Simulation summary

Q: What does HSE06-D3(BJ)//r2SCAN+rVV10 give for the reaction In(CH3)3(g) → In(CH3)2* + CH3* (dissociative adsorption; In(CH3)2 goes to the P atom and CH3 to the In atom) at two bonded surface atoms (bare In and bare P) on adsorbate-free InP(110) (A_cell = 1.47 nm²) (remark: its k-points omit Γ, so the gap may be too wide; other bonds change too)?
A: The calculated energy gap of the thin slab including surface states at the reaction's saddle point is 2.46 eV.